reaction Si2H6* → SiH3SiH2* + H* on Si-terminated tetragonal MoSi2(112) precovered with 4.0 N(CH3)2 per nm², 1.24 nm² cell by r²SCAN+rVV10//rev-vdW-DF2 (remark: not checked against measurements) -> ΔE_rxn (species adsorbed separately) -0.49 eV
zircon-type HfSiO4, Va_Si-Va_O complex, charge -3, spin 1/2, about Cs symmetry, nucleus: Hf with 7 O at 2.12 to 2.27 Å, with the most spin by hybrid DFT (HSE06) (remark: hardly checked against measurements for such a metal; the orbital term is left out, and may be large; the isotropic part lacks core polarization) -> ¹⁷⁷Hf HFC principal value Aii (lowest in magnitude) 258 MHz, ¹⁷⁷Hf HFC principal value Aii (second largest in magnitude) 275 MHz, hafnium-177 hyperfine interaction tensor eigenvalue farthest from zero 319 MHz
cluster of 5 Au atoms on a 1L h-BN sheet, lowest flat-lying form by r²SCAN+rVV10 -> smallest Au-Au separation within the cluster 2.59 Å, min. distance to a surface boron atom 3.05 Å, total Bader charge of the cluster -0.01 e, cluster net spin magnetic moment from Hirshfeld analysis 0.8 Bohr magnetons, E_adh, frozen free-cluster reference (positive = bound) 1.08 eV
free-standing ZrO2 slab (parent phase: tetragonal P42/nmc, orientation: (100), cation layers: 8), indexed on a 3.6 × 3.6 × 5.2 Å cell, with 3 HF taken up on each face per 37 Å² cell by r²SCAN+rVV10 (remark: not checked against measurements; it may have no barrier to the lower form; only metastable) -> surface stress component parallel to the 5.20 Å lattice vector (positive = tensile) -1.61 N/m, diagonal component of the surface stress tensor perpendicular to the 5.20 Å lattice vector (tension taken as positive) -1.92 N/m, absolute off-diagonal component of the surface stress tensor, with one axis along the 5.20 Å cell edge 0.35 N/m
5-layer stack of WSe2 in AbA BaB CbC BaB AbA stacking, sites lettered from the bottom, anions in capitals by rev-vdW-DF2 (remark: not checked against measurements) -> interlayer gap d between layers 1 and 2 from the bottom, measured between facing atomic planes 3.176 Å, interlayer gap d between layers 2 and 3 from the bottom, measured between facing atomic planes 3.186 Å, interlayer gap d between layers 3 and 4 from the bottom, measured between facing atomic planes 3.186 Å, interlayer gap d between layers 4 and 5 from the bottom, measured between facing atomic planes 3.176 Å
amorphous HfO2 with 6.7 OH per nm², reaction HfCl4 → HfCl3* + Cl* at a full inhibitor layer of trimethoxy(propyl)silane (bound by Si(nPr)(OMe)3 + H* → SiC5H13O2* + CH4O; 2.5 per nm²), 1.19 nm² cell, gas at 10 Pa by transition-state theory on ωB97M-V//r²SCAN+rVV10 (remark: not checked against measurements; from a constrained structure, not a true saddle; one patch of a glass that a learned potential made; the top may be a constrained point on the way into the layer; with estimated vibrations) -> Arrhenius activation energy of the surface reaction starting from the adsorbed state at 250 °C 0.66 eV, decadic logarithm of the rate coefficient in s⁻¹ for reaction out of the adsorbed state at 250 °C 7.1, log10 of the site-normalized forward reaction rate in s⁻¹ at 250 °C, treating the reaction as irreversible 4.1
Rh4Al13 (No. 12) by optB88-vdW//rev-vdW-DF2 -> E_f -0.62 eV atom⁻¹
Al at the Σ = 9 (221)[1-10] symmetric tilt grain boundary in fcc Ir, substituting for Ir, 1.13 solute atoms per nm² by LAK + Landauer transport (remark: the same calculation in r2SCAN missed its lab check on pure metals' clean boundaries; may not be converged) -> excess specific resistance relative to the clean boundary 0.088 fΩ m², resistance–area product (RA) 0.763 fΩ m², mean reflection coefficient for electrons 59.5 %, area-normalized Landauer conductance 0.7799 ×10¹⁵ S/m²
amorphous Si3N4 with 4.3 NH2 and 4.3 NH per nm², tetraisopropoxohafnium adsorbed on a full inhibitor layer of acetylacetone (enol) (bound by Hacac + NH2* → C5H7O2* + NH3; 3.4 per nm²), 1.16 nm² cell by ωB97M-V//r²SCAN+rVV10 (remark: not checked against measurements; crowded by its periodic images; one patch of a glass that a learned potential made; the slab has a lower form) -> molecular adsorption energy (negative if bound) -1.47 eV
gas-phase reaction Ir(hfac)(cod) → Ir(hfac) + cod, cod: 1,5-cyclooctadiene, hfac: hexafluoroacetylacetonato by PBE0-D3(BJ) (remark: not checked against measurements) -> ΔH_diss(298 K) of the bond 494.7 kJ/mol, reaction entropy change at 298 K, 1 bar 214 J/(mol K)
amorphous In-Ga-Zn oxide (In:Ga:Zn = 4:2:3), O atom (bonded to 2 In and 2 Ga; 3.69 Å from the defect) at interstitial H (charge +1; as a hydroxyl; nearest metals Zn at 2.3 Å, Zn at 2.6 Å, Zn at 2.7 Å, In at 2.8 Å and In at 2.8 Å) by LAK on r²SCAN geometries (remark: such values missed their lab check; a learned potential made the glass) -> oxygen-17 quadrupolar coupling C_Q 2.31 MHz
bare non-crystalline InGaZnO4, C atom (bonded to 3 H and Si; one of 3 alike) of intact adsorbed SiHMe3, coverage 0.86 per nm² by r²SCAN ΔSCF on r²SCAN+rVV10 geometries (remark: not checked against measurements; one small patch, and a learned potential made the glass; at best metastable, as a reacted form is lower) -> core-level C 1s binding-energy shift (relative to C bonded to 3 H and Si in gaseous SiHMe3) 0.15 eV, initial-state part of the C 1s shift (relative to C bonded to 3 H and Si in gaseous SiHMe3) 1.21 eV, final-state (screening) part of the C 1s shift (relative to C bonded to 3 H and Si in gaseous SiHMe3) -1.06 eV